Calculated properties

ordered Mg₀.₅Zn₀.₅Cl₂ (C2/m, monoclinic) | SevenNet-0+D3(BJ) (machine-learned potential) | bulk elastic modulus: 22 GPa
ordered Hf₀.₅Zr₀.₅As₂ (Pmn2₁, orthorhombic) | PET-OMat-S (machine-learned potential) | bulk elastic modulus: 111 GPa
BiMg₃Li₄ (Im-3m, cubic) | PET-OMat-S (machine-learned potential) | bulk elastic modulus: 28 GPa
ordered Al₀.₇₅Ga₀.₂₅P₀.₈₇₅Sb₀.₁₂₅ (Cm, monoclinic) | SevenNet-0 (machine-learned potential) | bulk elastic modulus: 78 GPa